First-principles data

We ran GGA-PBEsol on Mg/Si co-substituted AlN in the layered hexagonal phase, kept flat, with cation-site fractions of 16.7% and 16.7%, respectively (pinned to the wurtzite polymorph's (0001) surface mesh, biaxial in-plane strain of 0%, cation disorder from a single Al32Mg8Si8N48 SQS) (remark: not checked against measurements) and found that its lattice parameter a is 3.126 Å and its lattice constant c is 4.432 Å.

We ran r²SCAN on layered hexagonal (held flat) AlN with Zn on 8.33% of the cation sites and Hf on 8.33% of the cation sites (clamped to the wurtzite phase's (0001) plane at +2% biaxial strain, one quasi-random Al40Zn4Hf4N48 cell) (remark: not checked against measurements) and found that its lattice parameter a is 3.229 Å and its lattice constant c is 4.429 Å.

We ran r²SCAN+rVV10 on Ca/Sn co-substituted GaN in the layered hexagonal phase, kept flat, with cation-site fractions of 8.33% and 8.33%, respectively (fully relaxed, single Ga40Ca4Sn4N48 SQS) (remark: not checked against measurements) and found that its lattice parameter a is 3.397 Å and its lattice constant c is 4.682 Å.

We ran r²SCAN on Be/Ti co-substituted AlN in the layered hexagonal phase, kept flat, with cation-site fractions of 12.5% and 12.5%, respectively (fully relaxed, single Al36Be6Ti6N48 SQS) (remark: not checked against measurements) and found that its lattice parameter a is 3.273 Å and its lattice constant c is 4.196 Å.